Q: What does r²SCAN give for Pt$_{12}$NbY$_{3}$ (No. 123)?
A: The real part of the dielectric function at 633 nm is 16 and the imaginary part of the relative permittivity at 633 nm is 37.